First-principles data

Formula  System  Functional  Remark  Relaxed depth of the retained Ar under the host's uppermost atom, negative when above [Å]  Distance from the Ar that stays to the nearest H atom (after relaxing) [Å]  Number of original slab bonds still broken between the remaining atoms after relaxation  N_new, new bonds in the slab between remaining atoms after relaxing
β-phase Si3N4(0001) with NH2 at 6.0 and NH at 6.0 per nm², following replacement of 4.0 NH2 per nm² with F  one impact of a neutral 50 eV Ar atom, at normal incidence, lateral offsets 1.43 Å from F (0.2 Å down from the top) and 1.64 Å from H (0.8 Å down from the top), surface at 0 K  r2SCAN molecular dynamics  not checked against measurements; a longer run might end differently; one trajectory, not a mean  -1.7  3.20  8  7